Calculated properties

* Si(110) with a monolayer of H (one on each outermost Si atom), etch step (*Si)(*SiH)SiF2 + HF(g) → (*SiH)SiF3 + *SiH (HF breaking the Si-Si back bond; once the site has reacted with 1 HF), simulation box with 1.25 nm² in-plane area: HSE06-D3(BJ)//r²SCAN+rVV10 (remark: its k-points omit Γ, so the gap may be too wide) theoretical electronic band gap of the thin slab prior to the step, with surface states included 2.49 eV, E_HOMO (slab, before reaction, vs. vacuum) -5.75 eV, slab LUMO energy vs. vacuum before the reaction step -3.26 eV, theoretical band gap of the thin slab at the transition state, including surface states 2.37 eV, theoretical thin-slab band gap including surface states with the products adsorbed 2.55 eV
* amorphous SiO2 with a surface concentration of 1.4 free –OH sites/nm², etch step (*O)2SiF2 + HCl(g) → (*O)SiClF2 + *OH (HCl breaking the Si-O back bond; once the site has reacted with 1 HF), Si site with initial bond lengths Si-F 1.58, 1.58 Å and Si-O 1.59, 1.60 Å, breaking the 1.60 Å bond, 1.45 nm² cell: HSE06-D3(BJ)//r²SCAN+rVV10 (remark: one patch of a glass that a learned potential made; one site of one small amorphous model; the surface is metastable, as it has a lower form) theoretical electronic band gap of the thin slab prior to the step, with surface states included 7.01 eV, E_HOMO (slab, before reaction, vs. vacuum) -9.08 eV, slab LUMO energy vs. vacuum before the reaction step -2.07 eV, theoretical band gap of the thin slab at the transition state, including surface states 6.61 eV, theoretical thin-slab band gap including surface states with the products adsorbed 7.09 eV